| Compound | Space group | Case | Theory | Remark | Result |
|---|---|---|---|---|---|
| hexagonal zirconium sulfide (Zr2S) | P63/mmc | - | AM05 | - | mean density of states in a window of roughly ±0.2 eV centred on EF 0.449 states/eV per atom |
| orthorhombic intermetallic Ta3Au | Cmmm | - | MS-B86bl | - | mean density of states in a window of roughly ±0.2 eV centred on EF 0.787 states/eV per atom; mean Fermi velocity ⟨vF⟩ 4.085 10⁵ m/s |
| monoclinic Bi2Sb2S2TeSe3 | Cm | - | DFT (LDA) | doubtful: it includes the strain energy of another functional's geometry | excess enthalpy over a mechanical mixture of C2/m BiSbSTe2 and C2/m BiSbSSe2 -8.748 meV per atom |
| SrIn5 | P6/mmm | +2.25% shear strain between [11-20] and [0001] | DFT-HSE06 | - | calculated bandgap 0.00 eV |
| cubic zinc nickel antimonide (ZnNi2Sb) | Fm-3m | - | optB88-vdW | - | B0 124 GPa |
| AgZnPO4 | I-4 | +1.6% biaxial strain in the (001) plane | PBEsol+U | - | calculated bandgap 1.79 eV |
| monoclinic Sr2Sn4SbAs3 | Cm | - | DFT-PBEsol | - | speed of sound (shear waves, polycrystal) 2.267 km s⁻¹; elastic Debye temperature θD 245.5 K |
| orthorhombic Ca2Fe4B4ON | Cmmm | - | optB88-vdW | - | magnetic moment 0.40 μB per atom |